We ran rev-vdW-DF2 on the dissociation of adsorbed SiH into adsorbed H and Si on Ir(111) (remark: not checked against measurements) and found that its reaction energy at infinite separation of the adsorbed species is 0.00 eV.
We ran PBEsol (partly with r2SCAN force constants) + T-matrix and Boltzmann transport on $\mathrm{B_{Si}}$ in beta-Si$_3$N$_4$ in No. 176 (defect charge -1, conc. 1E20 cm-3, w/o free-carrier scattering, directional avg.) (remark: the same calculation in r2SCAN missed its lab check on dopants that give free carriers; the defect's scattering is probably a little low; this method makes the pure crystal's conductivity far too high) and found that its lattice thermal conductivity at 300 K with a boundary scattering length of 20 nm is 20.7 W/(m·K), its lattice thermal conductivity at 300 K with a boundary scattering length of 100 nm is 48.9 W/(m·K) and its lattice thermal conductivity at 300 K with a boundary scattering length of 1000 nm is 97.5 W/(m·K).
We ran r2SCAN on SiGe (space group F-43m) doped with 8.7×10²⁰ cm⁻³ B occupying 3.7% of the Ge sublattice (ordered alloy supercell, periodic charge-neutral doping, pristine r2SCAN lattice constants, SOC not included) (remark: not checked against measurements) and found that its hole–dopant scattering potential (rms matrix element × cell volume) for states 0.65 Å⁻¹ apart and 0.43 eV from the band edge is 10 eV Å³.
We ran harmonic transition-state theory on RPBE//rev-vdW-DF2 on the surface reaction SiICH$_3$_ads → CH$_3$_ads + SiI_ads on tetragonal MoSi$_2$(112), Si termination (remark: the surface itself rearranges) and found that its log10 of the forward rate coefficient in s⁻¹ at 200 °C is -0.3, its log10 of the forward rate coefficient in s⁻¹ at 300 °C is 2.0, its log10 of the forward rate coefficient in s⁻¹ at 400 °C is 3.6 and its log10 k$_b$ (s⁻¹ per site, unit coverages) at 300 °C is -0.9.
We ran ωB97M-V//ωB97X-D3(BJ) on gas-phase negative ion formation via e⁻ + ReO$_2$Cl$_3$ → ReO$_2$Cl$_2$ + Cl⁻ (remark: not checked against measurements) and found that its 0 K thermochemical threshold energy is -1.79 eV.
We ran ωB97X-D3(BJ) on gaseous SnH3(NCO)⁻ (doublet, anion of: trihydrido(isocyanato)tin) and found that its max. bond angle H-Sn-N is 163 degrees.
When an O atom (bonded to 2 In and 2 Zn; 3.53 Å from the defect) at an O vacancy (charge +2; the missing O was bonded to 2 In and 2 Zn; nearest metals Zn at 2.2 Å, Zn at 2.4 Å, In at 2.5 Å, In at 2.7 Å and Ga at 2.9 Å) in amorphous 2:1:1 indium-gallium-zinc oxide is calculated with LAK on r2SCAN geometries (remark: such values missed their lab check; a learned potential made the glass; includes a lasting rearrangement of the glass), the ¹⁷O quadrupolar coupling constant C_Q is -2.20 MHz.
When B at the Ru(0001)/TiN(111) coincidence interface with Ti-terminated TiN (interfacial solute density of one atom per 1.01 nm², 16:13 surface cells in coincidence at 13.9°, TiN side strained by 0.3% and 0.3%) is calculated with RPBE (remark: the same calculation in r2SCAN missed its lab check; an idealized interface, with no sites tried inside the TiN; the conductor would break within itself first), the Rice-Wang strengthening energy per solute atom (positive = strengthening, negative = embrittling), solute remaining on the TiN surface is 0.83 eV.
When NiSi in No. 62 (structure type MnP, b < a < c, shear plane (001), shear direction [010], all other σ$_{ij}$ = 0) is calculated with r2SCAN (remark: not checked against measurements; not well converged with the k-mesh, so an early peak may not be real), the engineering shear strain γ at the ideal shear strength is 9.9 %.
We ran LAK on r2SCAN geometries on an H atom (neighbours Zn at 1.65 Å (which has 3 O), In at 2.16 Å (4 O); nearest O at 2.81 and 2.87 Å) at an O vacancy holding one H (charge 0; as H on metal; the missing O was bonded to 1 In, 1 Ga and 1 Zn; nearest metals Zn at 1.9 Å, In at 2.2 Å, Ga at 2.9 Å, Zn at 3.3 Å and Zn at 3.7 Å) in amorphous In-Ga-Zn oxide (In:Ga:Zn = 1:3:2) (remark: a learned potential made the glass; this form is never the stable one in HSE06) and found that its spin-up minus spin-down s-electron count in the atomic PAW sphere is 0.023 electrons.
When Ru in No. 194 ([0001] compression with full transverse and shear relaxation) is calculated with PBEsol (remark: not checked against measurements), the compressive σ$_{ideal}$ (Cauchy stress, first peak) is 77.7 GPa and the nominal compressive strain at the stress maximum is 15.1 %.
When a +2 charged peroxide defect (self-trapped holes) in amorphous indium gallium zinc oxide (In:Ga:Zn = 5:1:3) (average over sites at the VBM) is calculated with r2SCAN (remark: a learned potential made the glass; not checked against measurements, and a related check on crystals missed), the (2+/0) defect level below the bottom of the conduction band is 1.14 eV and the (2+/0) defect level above the top of the valence band is -0.10 eV.